compound, space group, theory, remark, calculated absorption onset relative to the band gap [eV], direct absorption onset at α = 10 μm⁻¹ [eV], direct-transition absorption coefficient α(589 nm) [per μm], limiting efficiency of a 0.5-micrometre-thick solar cell based on the direct absorption spectrum [%]
Ag2NaAsS4, I-42m, r²SCAN shifted to the HSE06 gap, -, 0.24, 2.67, 0.00, 14.4
anti-K2NiF4-type Sr4Sb2O, -, r²SCAN+rVV10 shifted to the HSE06 gap, -, 0.16, 2.40, 4.9, 25.3
Cu6OF11, P1, r²SCAN shifted to the HSE06 gap, -, 0.15, 2.37, 0.00, 18.2
TaCu3TeSe3, R3m, r²SCAN shifted to the HSE06 gap, -, 0.63, 2.99, 0.00, 5.2
C22H12N2O2S, P-1, r²SCAN+rVV10 shifted to the HSE06 gap, -, 0.02, 2.12, 8.9, 22.6
AgF, P6_3/mmc, r²SCAN shifted to the HSE06 gap, -, 1.15, 3.69, 0.00, 4.8
Ba2GaSe4, P21/c, r²SCAN+rVV10 shifted to the HSE06 gap, -, 0.05, 3.78, 1.2, 18.4
C18H17ClN2O2, P-1, r²SCAN+rVV10 shifted to the HSE06 gap, -, 0.03, 2.60, 0.00, 7.7
Sn3BaTe4, Cmmm, r²SCAN+rVV10 shifted to the HSE06 gap, -, 0.21, 1.29, 67, 17.5
Pd3CeK2S6, Fmmm, r²SCAN+rVV10 shifted to the HSE06 gap, -, 0.13, 2.04, 14, 24.0
C12H11N3O, P2_1, r²SCAN+rVV10 shifted to the HSE06 gap, -, 0.14, 3.01, 0.00, 3.9
EuMg3SiN4, I41/a, r²SCAN shifted to the HSE06 gap, -, 0.13, 2.37, 0.00, 16.5
PdK2I4, I4/mmm, r²SCAN+rVV10 shifted to the HSE06 gap, -, 1.05, 2.95, 0.00, 5.1
GeI2, R-3m, r²SCAN+rVV10 shifted to the HSE06 gap, -, 0.22, 3.06, 0.00, 7.4
Cr4MgCu2S8, R-3m, r²SCAN shifted to the HSE06 gap, -, 0.69, 2.21, 6.4, 14.3
CrMnLiO4, Imma, r²SCAN+U shifted to the HSE06 gap, -, 0.42, 3.33, 0.00, 4.0
Ca2AgWO6, P21/c, r²SCAN shifted to the HSE06 gap, -, 0.10, 1.69, 31, 27.9
TaYEu2O6, P2_1/c, r²SCAN shifted to the HSE06 gap, -, 0.05, 2.28, 0.00, 18.4
Ti3In4Br12, Cm, r²SCAN+U+rVV10 shifted to the HSE06 gap, -, 0.06, 1.81, 1.4, 14.1
CdCuNaSe2, P2/c, r²SCAN shifted to the HSE06 gap, -, 0.69, 3.39, 0.00, 2.9
ErTb3Li4Te8, R-3m, r²SCAN+rVV10 shifted to the HSE06 gap, 4f levels left out, 1.26, 2.84, 0.030, 4.5
NiSbO2I, P2_1/m, r²SCAN+U+rVV10 shifted to the HSE06 gap, -, 0.39, 3.47, 0.00, 11.3
alpha-MoHg2O4, C2/c, r²SCAN+rVV10 shifted to the HSE06 gap, -, 0.11, 3.11, 0.00, 10.2
TiRhF6, P-1, r²SCAN+U shifted to the HSE06 gap, -, 0.25, 3.35, 0.00, 6.6
In2F3, C2/m, r²SCAN shifted to the HSE06 gap, -, 0.96, 2.95, 0.00, 5.4
ordered WTe0.5Se1.5, P3m1, r²SCAN+rVV10 shifted to the HSE06 gap, -, 0.51, 2.03, 16, 20.8
Ag3K2CsP2, R-3m, r²SCAN+rVV10 shifted to the HSE06 gap, -, 0.03, 2.29, 5.8, 28.6
Ag3CrO4Cl, P4/nmm, r²SCAN shifted to the HSE06 gap, -, 0.54, 2.96, 0.00, 5.5
Ba4SiI4, C2/m, r²SCAN+rVV10 shifted to the HSE06 gap, -, 0.07, 1.51, 14, 23.9
U3SrBa4O12, C2, r²SCAN+U shifted to the HSE06 gap, -, 0.04, 5.46, 2.6, 20.4
Ag2Mn2Fe(PO4)3, C2, r²SCAN+U shifted to the HSE06 gap, -, 0.07, 5.12, 5.2, 23.3
TlTeS3, C2/m, r²SCAN+rVV10 shifted to the HSE06 gap, -, 0.59, 1.91, 23, 16.2